First-principles data

α-quartz silicon(IV) oxide (P3₂21); PBE+D3(BJ) (remark: doubtful); hole mass (harmonic mean over directions): 3.641 m_e